Calculations on tetragonal Na2MnCoAs2 (P-4m2) (under biaxial strain of +1.6% in the (110) plane) with WC (remark: doubtful) yield a net magnetization of 0.28 μ_B/atom.
Calculations on La3YMn2O8 (P4mm) with PBE+U yield a net magnetization of 0.00 μ_B/atom.
Calculations on CrCl2 (Pnn2) with revTPSS yield a net magnetization of 0.00 μ_B/atom.
With r2SCAN meta-GGA, we obtain for SrFeNO2 (P4/mmm) a net magnetization of 0.53 μ_B/atom.